First-principles data

When In3AlO6 (Ia-3) is calculated with the study of doping limits (r2SCAN, against HSE06's band edges), the p-type Fermi-level pinning energy above the valence-band maximum is 0.85 eV and the n-type dopability limit below the conduction-band minimum (CBM) is -0.94 eV.
When the (10-1) Ca2ScSbO6 surface (P21/c) is calculated with r2SCAN meta-GGA, the specific surface energy is 1.47 J m⁻².
When the (103) Aurivillius-phase BaBi2Ta2O9 surface (I4/mmm) is calculated with r2SCAN meta-GGA, the specific surface energy is 0.99 J m⁻².
When samarium gallium garnet (Sm3Ga5O12) is calculated with HSE06 hybrid DFT, the volume per atom is 12.0 Å3/atom.